{"formula": "tetragonal Nb4CrC4(001) surface", "sg": "I4/m", "xc": "r2SCAN", "surface energy [J/m²]": 1.87}
{"formula": "trigonal NiGeIrO6", "sg": "P312", "xc": "r2SCAN+U", "formation energy [eV per atom]": -1.23}
{"formula": "trigonal CoAl2", "sg": "P-3m1", "xc": "r2SCAN", "volume [Å³ per atom]": 12.5}
{"formula": "cubic Mo6OsSi", "sg": "Pm-3", "case": "along: 1 0 0", "xc": "r2SCAN", "ideal tensile strength along a cube axis [GPa]": 38.1, "tensile strain at the peak stress [%]": 28}